[rev-vdW-DF2] F in place of one Ru atom in the top plane of the Ru(10-11) surface, F relaxes off the site (remark: this method missed its lab check on pure metals): E_f(F_Ru) vs. HF(g) − 0.5 H2(g) and solid Ru = 0.19 eV, energy of segregation from the corresponding site 4.4 Å deep to this site (negative if favorable) = -4.27 eV
[r2SCAN+rVV10 on rescaled rev-vdW-DF2 geometries] Ta substituting for one Ni atom 1.7 Å beneath the (100) surface of ferromagnetic Ni (remark: the same calculation in rev-vdW-DF2 missed its lab check on pure metals): energy to replace one nickel atom with tantalum, using solid tantalum and ferromagnetic solid nickel as reservoirs = -0.74 eV, energy of segregation from the corresponding site 5.2 Å deep to this site (negative if favorable) = -0.16 eV
[BEEF-vdW on rescaled rev-vdW-DF2 geometries] Ta(110) with one Ta atom 2.2 Å below the surface replaced by Zr (remark: the same calculation in rev-vdW-DF2 missed its lab check on pure metals): substitution energy of Zr for Ta relative to bulk Zr and bulk Ta = 0.53 eV, energy of segregation from the corresponding site 4.6 Å deep to this site (negative if favorable) = 0.02 eV
[BEEF-vdW on rescaled rev-vdW-DF2 geometries] single Sb_Al defect 2.9 Å beneath the Al-terminated NiAl(100) surface (remark: the same calculation in rev-vdW-DF2 missed its lab check on pure metals; the clean slab may be magnetic): formation energy of substitutional Sb at the Al site relative to SbH3(g) − 3/2 H2(g) and Al(s) = 0.79 eV
[r2SCAN+rVV10 on rescaled rev-vdW-DF2 geometries] C49-TiSi2(021), Si-terminated, with one Si at 5.4 Å depth replaced by Sn, a < c < b setting (remark: the same calculation in rev-vdW-DF2 missed its lab check on pure metals; the real surface would probably be partly covered by its own adatoms): E_f(Sn_Si) with μ_Sn from solid α-Sn and μ_Si from solid Si = 1.59 eV
[RPBE on r2SCAN geometries] Mg at an Ru site in a-Ru50Ti50, unweighted average over sites (remark: not checked against measurements; a learned potential made the glass): E_sub (vs. bulk Mg and bulk Ru) = 0.92 eV
[r2SCAN+rVV10 on rescaled rev-vdW-DF2 geometries] sulfur replacing one silicon atom in the topmost atomic plane of the cobalt/silicon-terminated (110) surface of CoSi2 (remark: the same calculation in rev-vdW-DF2 missed its lab check on pure metals): substitution energy of S for Si (S referenced to gas-phase H2S minus H2, Si to solid Si) = -0.60 eV, energy of segregation from the corresponding site 3.8 Å deep to this site (negative if favorable) = -1.52 eV
[BEEF-vdW on rescaled rev-vdW-DF2 geometries] Sc_Rh substitutional defect 0.8 Å beneath the Si-terminated MnP-type RhSi(011) surface, Sc relaxes to an off-site position, axes chosen so that b < a < c (remark: the same calculation in rev-vdW-DF2 missed its lab check on pure metals): substitution energy of Sc for Rh relative to bulk Sc and bulk Rh = 0.76 eV, energy of segregation from the corresponding site 3.3 Å deep to this site (negative if favorable) = -0.12 eV
[PBEsol on r2SCAN geometries] La on Nb's site in amorphous NbN, mean over sites (remark: not checked against measurements; a learned potential made the glass): E_sub (vs. bulk La and bulk Nb) = 1.07 eV
[BEEF-vdW on rescaled rev-vdW-DF2 geometries] Ti in place of one Mo atom 5.2 Å below the Mo(111) surface (remark: the same calculation in rev-vdW-DF2 missed its lab check on pure metals): substitution energy of Ti for Mo relative to bulk Ti and bulk Mo = -0.56 eV
[RPBE on r2SCAN geometries] P at an Ti site in a-TiB2, unweighted average over sites (remark: not checked against measurements; a learned potential made the glass): E_sub (vs. bulk P and bulk Ti) = 3.58 eV
[BEEF-vdW on rescaled rev-vdW-DF2 geometries] Ga in place of one Ni atom 3.3 Å below the Ni/Si-terminated NiSi(010) surface, axes b < a < c (remark: the same calculation in rev-vdW-DF2 missed its lab check on pure metals): substitutional formation energy E_f (μ_Ga from gaseous GaH3 minus 3/2 H2, μ_Ni from ferromagnetic solid Ni) = 0.97 eV, energy of segregation from the corresponding site 5.0 Å deep to this site (negative if favorable) = -0.08 eV
[RPBE on r2SCAN geometries] Ag at an W site in a-Ru46W28N26, unweighted average over sites (remark: not checked against measurements; a learned potential made the glass; only 2 sites gave a value): E_sub (vs. bulk Ag and bulk W) = 2.02 eV
[PBEsol on r2SCAN geometries] Li at an Ti site in a-Ti47N33O20, unweighted average over sites (remark: not checked against measurements; a learned potential made the glass): E_sub (vs. bulk Li and bulk Ti) = 1.39 eV
[RPBE on r2SCAN geometries] Li at an Ti site in a-Ru50Ti50, unweighted average over sites (remark: not checked against measurements; a learned potential made the glass; only 1 site gave a value): E_sub (vs. bulk Li and bulk Ti) = 1.28 eV
[r2SCAN+rVV10 on rescaled rev-vdW-DF2 geometries] Ir_Si defect in the topmost plane of the Si-terminated (10-12) surface of TaSi2, structural relaxation displaces iridium from the site (remark: the same calculation in rev-vdW-DF2 missed its lab check on pure metals): substitution energy of Ir for Si relative to bulk Ir and bulk Si = 1.51 eV, energy of segregation from the corresponding site 4.2 Å deep to this site (negative if favorable) = 0.17 eV
[RPBE on r2SCAN geometries] Ge at an Ta site in a-TaC, unweighted average over sites (remark: not checked against measurements; a learned potential made the glass): E_sub (vs. bulk Ge and bulk Ta) = 3.35 eV
[r2SCAN+rVV10 on rescaled rev-vdW-DF2 geometries] single Rh_Si defect 1.5 Å beneath the Si-terminated IrSi(011) surface, lattice parameters b < a < c (remark: the same calculation in rev-vdW-DF2 missed its lab check on pure metals; a whole plane shifted sideways, so it may depend on the slab's size): substitution energy of Rh for Si relative to bulk Rh and bulk Si = 2.74 eV
[DFT (r2SCAN)] Pd on W's site in amorphous Ta40W35Si25, mean over sites (remark: not checked against measurements; a learned potential made the glass; only 2 sites gave a value): E_sub (vs. bulk Pd and bulk W) = -0.54 eV
[RPBE on r2SCAN geometries] Au at an Ti site in a-Ti47N33O20, unweighted average over sites (remark: not checked against measurements; a learned potential made the glass): E_sub (vs. bulk Au and bulk Ti) = 4.29 eV
[rev-vdW-DF2] nickel replacing one tantalum atom 0.6 Å below the nitrogen-terminated (10-11) face of ε-phase TaN (remark: this method missed its lab check on pure metals): substitution energy E_sub (Ni from FM bulk Ni, Ta to bulk Ta) = 1.26 eV, energy of segregation from the corresponding site 3.7 Å deep to this site (negative if favorable) = -2.97 eV
[r2SCAN+rVV10 on rescaled rev-vdW-DF2 geometries] Sc in place of one Al atom 1.1 Å below the Al-terminated Al3Ti(110) surface (remark: the same calculation in rev-vdW-DF2 missed its lab check on pure metals): substitution energy of Sc for Al relative to bulk Sc and bulk Al = 0.54 eV, energy of segregation from the corresponding site 4.0 Å deep to this site (negative if favorable) = -0.13 eV
[rev-vdW-DF2] one H dopant at a first-layer Nb lattice site of the Nb(110) slab, H at the side of the vacancy, vacancy formation included (remark: this method missed its lab check on pure metals; metastable, as the impurity lies lower away from the site): defect formation energy of substitutional H at Nb site, referenced to gaseous ½ H2 and elemental solid Nb = 0.62 eV, energy of segregation from the corresponding site 4.6 Å deep to this site (negative if favorable) = -1.43 eV
[r2SCAN+rVV10 on rescaled rev-vdW-DF2 geometries] H in place of one Pt atom 1.0 Å below the Si-terminated PtSi(011) surface, axes b < a < c, H sits at the side of the vacancy, whose formation is included (remark: the same calculation in rev-vdW-DF2 missed its lab check on pure metals; metastable, as the impurity lies lower away from the site): defect formation energy of substitutional H at Pt site, referenced to gaseous ½ H2 and elemental solid Pt = 1.92 eV, energy of segregation from the corresponding site 4.0 Å deep to this site (negative if favorable) = -0.45 eV